## InGaS2Se in Cm, no. 8
PET-OMat-S (machine-learned potential) results
bulk modulus B: 23 GPa